| Formula | Space group | Case | Theory | Density of electronic states g(E) within roughly 0.2 eV on either side of the Fermi level [states/eV per atom] |
|---|---|---|---|---|
| CdWN2 | P63mc | on the lattice of ZnWN2 | BEEF-vdW | 0.083 |